Computed values

Crystal; Symmetry; System; Functional; Remark; Result
Be/Si co-substituted wurtzite GaN with cation-site fractions of 12.5% Be and 12.5% Si; -; stress-free, one quasi-random Ga36Be6Si6N48 cell; r²SCAN+rVV10; -; "mass per unit volume 5.580 g/cc; ω_eff,⊥ of the polar phonons (⊥ c) 572 cm-1; c-axis effective polar phonon wavenumber 538 cm-1"
surface reaction cyclo[C(CCH2)CHCH(O)CHCHCH](ads) → cyclo[C(CCH)CHCH(O)CHCHCH](ads) + H(ads) on Mo(111); -; -; optB88-vdW//rev-vdW-DF2; not checked against measurements; energy change of the surface reaction, each species adsorbed on its own -0.14 eV
exchange reaction HF + [MoF5(OH)]⁻ ⇌ H2O + [MoF6]⁻ in aq. solution; -; -; ωB97M-V/C-PCM//B3LYP-D4 with no outer waters; not checked against measurements, and ωB97M-V/SMD's mean absolute error on binding constants is 8.1 log units; log K at 25 °C 3.2
α-quartz SiO2(0001) with 9.7 geminal silanols per nm²; -; etch step (*O)2Si(OH)2 + HCl(g) → (*O)SiCl(OH)2 + *OH (HCl breaking the Si-O back bond), 1.44 nm² cell; transition-state theory on ωB97M-V//r²SCAN+rVV10 with a CCSD(T) cluster correction; r2SCAN+rVV10 missed its lab check on barriers; "log10 of the pseudo-first-order rate constant in s⁻¹ per free site, from the gas at 1 Torr and 25 °C -26.9; log10 of the pseudo-first-order rate constant in s⁻¹ per free site, from the gas at 1 Torr and 250 °C -14.4; log10 of the pseudo-first-order rate constant in s⁻¹ per free site, from the gas at 1 Torr and 600 °C -7.7; log10 k_ads→TS (s⁻¹) at 25 °C, adsorbed state as reactant -21.1; log10 k_ads→TS (s⁻¹) at 250 °C, adsorbed state as reactant -7.2"
β-Si3N4(0001) surface with 6.0 NH2 and 6.0 NH groups per nm²; -; "Cl atom (in AlCl2H5HfN3; bonded to Al; accepting 2 H bonds from N) of the adsorbed product of the step Hf-N-H* + AlCl3 → Hf-N-AlCl2* + HCl (earlier: HfCl4 binds at N-H and loses Cl as HCl, then NH3 replaces the grafted group's Cl with NH2, releasing HCl (three times)), coverage 0.67 per nm²"; r²SCAN on r²SCAN+rVV10 geometries; the product may have lower forms; "ground-state Bader charge of Cl -0.83 e; atoms-in-molecules (AIM) charge on Cl with the core vacancy present and its charge counted -0.01 e; adsorbate Bader electron gain in the core-hole state (overstates charge transfer) 0.12"
rhombohedral YOF; R-3m; B on F's site; HSE06 hybrid DFT; -; "shortest B–O bond length, q = +4 1.38 Å; B off-site displacement, q = +4 1.52 Å; shortest B–O bond length, q = +2 1.41 Å; B off-site displacement, q = +2 0.89 Å; shortest B–O bond length, q = +1 1.35 Å; B off-site displacement, q = +1 0.92 Å"
Lu6MoSb2; P-62m; r2SCAN structure; HSE06 hybrid DFT; without dispersion, so weakly bound layers or chains may lie too far apart; "resistivity–mean free path product for transport along a, constant-λ approximation 111 ×10⁻¹⁶ Ω m²; c-axis ρ₀λ figure of merit in the constant-mean-free-path approximation 266 ×10⁻¹⁶ Ω m²; constant-mean-free-path ρλ (harmonic mean over the three principal axes) 138 ×10⁻¹⁶ Ω m²"
the gas-phase dissociative electron attachment e⁻ + AlCl(OH2) → Al(OH2)⁻ (rearranged) + Cl; -; -; r²SCAN-D4//ωB97X-D3(BJ); not checked against measurements; thermochemical threshold at 0 K 2.28 eV
amorphous SiO2 on an amorphous InGaZnO4 substrate (structural model 2); -; "O atom (bonded to 2 Si at 1.67 to 1.72 Å and 1 In at 2.28 Å; 4.9 Å from the defect's centre; 1.8 Å into the amorphous SiO2 from the interface) at an O vacancy (charge +2; 0.4 Å into the amorphous SiO2 from the interface) in a stack"; r²SCAN ΔSCF on HSE06 geometries; "atoms' shifts narrowly missed their lab check; one small model of the interface; includes a wider rearrangement of the stack; includes this model's interface dipole"; O 1s core-level shift with respect to the mean binding energy in the interior of a-InGaZnO4 without the defect 3.08 eV
free-standing HfO2 slab (parent phase: tetragonal P42/nmc, orientation: (101), cation layers: 8); -; indexed on a 3.6 × 3.6 × 5.2 Å cell, in-plane lattice relaxed, with areas as cut, bare; LDA on r²SCAN+rVV10 geometries; "not checked against measurements; the film left that phase as it relaxed, and what it became depends on the search"; "surface excess energy per unit area relative to the parent crystal, averaged over both sides 0.955 J m⁻²; ΔE vs. bulk monoclinic (P21/c) 281.1 meV per cation; absolute vacuum-level difference between the two surfaces 0.00 eV"
O vacancy near the interface of a SiO2 layer on top of Si3N4; -; 1.4 Å into the amorphous SiO2 from interface 2, at a site bonded to 2 Si; HSE06 hybrid DFT; "one site in one model; a metastable level; the defect moves or rebonds away from this site; this method missed its lab check"; "(+1/0) charge transition level above the VBM of amorphous Si3N4 0.10 eV; E_C − E_t (+1/0, a-Si3N4) 4.35 eV; (+1/0) charge transition level above the VBM of amorphous SiO2 2.43 eV; E_C − E_t (+1/0, a-SiO2) 5.04 eV"
Si(100)-(2×1), with one Cl on each dimer atom; -; "Ga atom (in C2H6Ga; bonded to 2 C, and to Cl of the surface) of reacted GaMe3 (split into C2H6ClGa (with Cl from the slab, with no bond to the surface) and CH3 (on Si)), coverage 0.85 per nm²"; r²SCAN on r²SCAN+rVV10 geometries; other products may be lower; "ground-state Bader charge of Ga 1.32 e; atoms-in-molecules (AIM) charge on Ga with the core vacancy present and its charge counted 1.59 e; adsorbate Bader electron gain in the core-hole state (overstates charge transfer) 0.30"
the gas-phase dissociation ZnCl2(C2H4) → ZnCl2 + C2H4; -; -; r²SCAN-D4//ωB97X-D3(BJ); not checked against measurements; energy required to break the bond at T = 0 K 0.37 eV
the gas-phase dissociative ionization e⁻ + Zr(OiPr) → Zr⁺ + OiPr + 2 e⁻; -; -; ωB97M-V//ωB97X-D3(BJ); "not checked against measurements; an atom's spin-orbit lowering may be too small"; thermochemical threshold at 0 K 11.40 eV
zinc-blende gallium monoarsenide; #216; H interstitial adjacent to a B substitutional on Ga (H_{i}–B_{Ga}), charge +1; r2SCAN meta-GGA; -; "⟨q_Bader⟩ over 2 As atoms at 3.8 Å from the defect centre -0.65 e; Bader partial charge q on one gallium atom lying 4.8 Å from the defect center 0.66 e; Bader partial charge q on one arsenic atom lying 5.0 Å from the defect center -0.66 e; Bader partial charge q on one gallium atom lying 5.3 Å from the defect center 0.67 e"
organosilicate glass (SiCOH) with one methyl group to each Si (modelled as Si22C22O33H66); -; reaction Si-O + HBr → Si-Br + H-O of one molecule with one Si-O bond, at one 1.65 Å bond picked for a low product, with the attacked Si bonded to 3 O and 1 C, and the leaving O to 2 Si at an angle of 128° to the bond; rev-vdW-DF2 on r²SCAN+rVV10 geometries; "not checked against measurements; the glass is a bond-switching model"; energy of the molecular precursor state relative to the gas-phase molecule plus the empty glass -0.13 eV
non-crystalline In-Zn oxide of metal composition In:Zn = 1:5; -; "Zn atom (with a share of the trapped electrons; neighbours O at 1.89, 1.98 and 2.06 Å; nearest metal Zn at 2.46 Å; 2.44 Å from the defect) at interstitial H (charge -1; as a hydroxyl; nearest metals Zn at 2.4 Å, Zn at 2.5 Å, Zn at 2.5 Å, Zn at 2.5 Å and Zn at 2.6 Å)"; HSE06 ΔSCF on r²SCAN geometries; "not checked against measurements; a learned potential made the glass; it may ionize in a larger cell; metals trap two of the electrons, and in HSE06 such forms are almost never as stable as charge +1; without the cell's charged background, about 0.2 eV higher per unit of positive charge"; Zn 2p XPS binding energy shift vs. the mean over Zn atoms in the defect-free film -0.12 eV
zinc-blende ZnTe; -; Ta substitutional on Zn (TaZn); HSE06 hybrid DFT; a charge may not be stable; max. stable charge state q 2 e
clean Cu(111) surface; -; "tetrakis(dimethylamido)hafnium adsorbed on a full inhibitor layer of CF3COOH (bound by CF3COOH → C2O2F3* + ½ H2; 6.1 per nm²), less one molecule per cell,, 1.48 nm² cell"; optB88-vdW//r²SCAN+rVV10; not checked against measurements; molecular adsorption energy (negative if bound) -1.37 eV
gaseous Ru(acac)3; -; name: tris(acetylacetonato)ruthenium; binary-encounter-Bethe (BEB) theory on Hartree-Fock orbitals with an ωB97M-V threshold; "not checked against measurements; Hartree-Fock's electronic state may differ from DFT's"; "total electron ionization (EI) cross-section maximum 46.6 Å²; electron ionization (EI) cross-section peak energy 83 eV"
amorphous In2O3; -; "In atom (with a share of the trapped electrons; neighbours O at 2.05, 2.20, 2.30 and 2.50 Å; nearest metal In at 2.90 Å; 3.86 Å from the defect) at interstitial H (charge -1; as a hydroxyl; nearest metals In at 2.7 Å, In at 2.9 Å, In at 2.9 Å, In at 3.0 Å and In at 3.2 Å)"; r²SCAN ΔSCF; "not checked against measurements; a learned potential made the glass; the structure isn't a minimum in HSE06; it may ionize in a larger cell; metals trap two of the electrons, and in HSE06 such forms are almost never as stable as charge +1; includes a lasting rearrangement of the glass; without the cell's charged background, about 0.2 eV higher per unit of positive charge"; In 3d XPS binding energy shift vs. the mean over In atoms in the defect-free film -0.39 eV
Ru (elemental ruthenium); #225; cleavage along the (100) plane, cut between atomic planes 1.89 Å apart; r2SCAN meta-GGA; -; "broken-bond density 55.8 per nm²; longitudinal stiffness coefficient C_nnnn along the plane normal n 502 GPa"
gas-phase dissociative ionization e⁻ + GeCl3(NEtMe) → GeCl3⁺ + NEtMe + 2 e⁻; -; -; B2GP-PLYP-D3(BJ)//ωB97X-D3(BJ); not checked against measurements; thermochemical threshold at 0 K 11.60 eV
gaseous GaCpMe2; -; name: (cyclopentadienyl)dimethylgallium; binary-encounter-Bethe (BEB) theory on Hartree-Fock orbitals with an ωB97M-V threshold; not checked against measurements; "total electron ionization (EI) cross-section maximum 20.0 Å²; electron ionization (EI) cross-section peak energy 72 eV"